Calculated properties

Q: What does r2SCAN+rVV10 give for C₁₄H₁₄O₇Zn [P2₁]?
A: The enthalpy of formation is -0.5 eV/atom.

Q: What does r2SCAN+U+rVV10 give for V₂OF₇ [Pc]?
A: The enthalpy of formation is -2.8 eV/atom.